crystal  case  theory  remark  result
gas-phase reaction GaMe2(iPr) → GaHMe2 + propene  -  ωB97M-V//PBE0-D3(BJ)  not checked against measurements  Gibbs free energy of reaction at 500 K and 1 bar 12 kJ mol⁻¹; Gibbs free energy of reaction at 700 K and 1 bar -22 kJ mol⁻¹
amorphous ternary oxide containing indium and gallium in a mole ratio of 1 to 5  In atom (bonded to 6 O; 3.32 Å from the defect) at an O vacancy with one H 2.8 Å away (charge -1; as H on metal; the missing O was bonded to 3 Ga; the metals nearest to the vacant site are Ga at 1.5 Å, Ga at 1.7 Å, Ga at 2.2 Å, Ga at 3.2 Å and Ga at 3.3 Å)  HSE06 on r2SCAN geometries  such values missed their lab check, which had only other elements; a learned potential made the glass; metals trap two of the electrons, and in HSE06 such forms are almost never as stable as charge +1  indium-115 quadrupolar coupling C_Q -160 MHz